{"formula": "AgIn4Sn", "sg": "Fddd", "xc": "r2SCAN", "Bader volume averaged over Ag sites [Å³]": 22.5, "Bader volume averaged over In sites [Å³]": 24.8, "Bader volume averaged over Sn sites [Å³]": 27.9}
{"formula": "In2Sr3Zn", "sg": "Cmmm", "xc": "r2SCAN", "elastic stiffness constant C44 [GPa]": 27.8, "elastic stiffness constant C55 [GPa]": 29.9, "elastic stiffness constant C66 [GPa]": 1.0}